DFT results

PBEsol ΔSCF on r2SCAN+rVV10 geometries gives a surface Zr atom (bonded to 6 O, and to Cl of the adsorbate; 1.1 Å below the adsorbate-free surface's top heavy atom) beside the adsorbed product of the step O-H* + AlCl3 → O-AlCl2* + HCl on hydroxylated (001) surface of monoclinic ZrO2 with 7.5 bridging OH groups per nm² (adsorbate coverage of 0.93 per nm²) (remark: its lab check passed, but had no case like this; its calibration, in a metal, may not carry over; the product may have lower forms; less sure for a transition metal in a compound) an E_B(Zr 3d5/2) (adsorbate-free surface E_vac = 0, calibrated to one experimental line) of 186.25 eV.